EAM (force field) predicts that Mg<sub>5</sub>Ni (P4/mmm, No. 123) (remark: doubtful: it relaxed to a cell whose proportions differ from the given one's by over 8%) has a B<sub>0</sub> of 46 GPa.